Simulation summary

compound, case, functional, remark, ΔE_sol for host + hexagonal Nd2O3 → Nd-doped host + monoclinic HfO2 [eV per Nd], change in vacuum-level discontinuity on dopant incorporation (surface near the dopants minus remote surface) [eV]
free-standing (001) slab of monoclinic (P21/c) HfO2 with 6 cation layers, "2×1 lateral cell (53 Å²), no adsorbates, 2 substitutional Nd at Hf sites and 1 V_O, dopants in the subsurface cation layer", r2SCAN on r2SCAN+rVV10 geometries, not checked against measurements, 0.605, -1.02
free-standing (-111) slab of monoclinic (P21/c) Hf0.5Zr0.5O2 with 6 cation layers, "alternating Hf and Zr planes, bare slab, 2 Nd replacing Hf plus 1 O vacancy per 44 Å² in-plane cell, dopants in the topmost cation layer", LDA on r2SCAN+rVV10 geometries, not checked against measurements, -0.551, -1.32